Computed values

TeAsCl [P63mc]; r²SCAN (remark: doubtful: it includes the strain energy of another functional's geometry); formation energy -0.36 eV/atom
Ga3In3La2Sc4 [I4/mmm, #139]; vdW-DF-cx (remark: doubtful: it includes the strain energy of another functional's geometry); formation energy -0.53 eV/atom
ScGe2SbSe5 [P3m1]; HSE06 (remark: doubtful: it includes the strain energy of another functional's geometry); formation energy -0.63 eV/atom
Ge2LaPdZn [I-4m2, #119]; PET-OMAD-S (machine-learned potential); formation energy -0.75 eV/atom
Mg3BN3 [P63/m]; r²SCAN; formation energy -1.01 eV/atom
HfPbO4 [I41/a]; r²SCAN; formation energy -2.33 eV/atom
Pt2SSe [P-4m2, #115]; r²SCAN; formation energy -0.45 eV/atom
TiVW2 [F-43m, #216]; HSE06; formation energy 0.01 eV/atom
NbTi2C2N [P3m1]; SCAN; formation energy -1.18 eV/atom
PPdSc [F-43m, #216]; SevenNet-l3i5+D3(BJ) (machine-learned potential); formation energy -0.98 eV/atom
Mo2N (dimolybdenum nitride) [Pnnm, #58]; HSE06 (remark: doubtful: it includes the strain energy of another functional's geometry); formation energy -0.22 eV/atom [measured: Mo2N (phase not stated): formation enthalpy = -19.5 kcal/mol, or -0.282 eV/atom (298.15 K, combustion calorimetry)]
AlAs2B2P [Imm2, #44]; PET-OMat-S (machine-learned potential); formation energy -0.13 eV/atom
BaSSe2 [P-42_1m, #113]; mBEEF; formation energy -1.15 eV/atom
Ge8SiSn3 [P3m1, #156]; PBEsol; formation energy 0.08 eV/atom
Pd5Sr [P6/mmm, #191]; HSE06; formation energy -0.45 eV/atom
Sn4SrY [I-4m2, #119]; PBEsol; formation energy -0.44 eV/atom